DFT results

tetragonal CoSnSi2 [P4/mbm] by DFT-r2SCAN -> theoretical density 6.25 g/cc, formation energy ΔE_cp relative to the most competing phases 349 meV atom⁻¹, cohesive energy 4.28 eV per atom, total DOS at the Fermi energy 0.36 per eV per atom
monoclinic Ru2VO6 [P21/c] by r²SCAN+U -> theoretical density 6.26 g/cc, formation energy ΔE_cp relative to the most competing phases 10 meV atom⁻¹, total DOS at the Fermi energy 0.33 per eV per atom
tetragonal NiGaF5 [I-42d] by r²SCAN+U -> total magnetic moment per atom 0.00 Bohr magnetons per atom
triclinic In3WO6 [P-1] by r²SCAN+U -> maximum magnetic moment on an individual atom 1.53 μ_B, E(lowest non-FM order) − E(FM) -112 meV per magnetic atom
triclinic RhOSe [P-1] by r²SCAN+rVV10 (remark: the magnetic order is undecided) -> total magnetic moment per atom 0.03 Bohr magnetons per atom
hexagonal In2S3 (indium sulfide) [P61] by r²SCAN+rVV10 -> total magnetic moment per atom 0.00 Bohr magnetons per atom
SnGeSeS [P21/m] by r²SCAN+rVV10 -> total magnetic moment per atom 0.00 Bohr magnetons per atom
orthorhombic Na2HgSn [Cmcm] by r²SCAN+rVV10 -> shear modulus 14 GPa, Young's modulus E 34 GPa
rhombohedral Ba4Mo2TcO12 [R-3m] by r²SCAN+U -> calculated smallest valence-to-conduction band separation at the same k-point 1.41 eV
Mn2Ga3 [P4/mmm] by DFT-r2SCAN -> calculated band gap E_g 0.00 eV
K2Na2CdSbAs [R3m] by DFT-HSE06 -> calculated band gap E_g 1.03 eV
trigonal Ni4AlPSe4 [P-3m1] by r²SCAN+rVV10 -> V/N 17.4 Å³ per atom
SrNi2O4 [P21/m], double counting: following, kelvin: 600 by PBEsol+DMFT at 600 K -> magnetic-ion share of the DOS at whichever edge of that gap has the smaller share 0.00 %
tetragonal Co2B (dicobalt boride) [I4/mcm] by r²SCAN with spin-orbit coupling in second variation -> r2SCAN orbital moment on the atom with the largest magnetic moment 0.044 μ_B
Cr2Co4P3 [Pnma] by DFT-r2SCAN -> V/N 11.2 Å³ per atom
trigonal FeAlSb [P3m1] by r²SCAN+rVV10 (remark: the magnetic order is undecided) -> maximum magnetic moment on an individual atom 2.72 μ_B, μ_0M_s 0.44 T, magnitude of the spin polarization at the Fermi level 39 %, E(lowest non-FM order) − E(FM) 0.0 meV per magnetic atom